TASK predicts that oxygen-vacancy–nitrogen complex near the interface of an amorphous HfO2 film on amorphous In2O3 (6.5 Å from interface 1 on the amorphous In2O3 side) (remark: one site in one model; the glass itself may hold the carrier; the defect moves or rebonds away from this site; includes a wider rearrangement of the stack; an unsure charge correction; its depth differs with its charge; the same calculation in HSE06 missed its lab check) has a (+5/+4) charge transition level above the a-In2O3 VBM of 2.01 eV.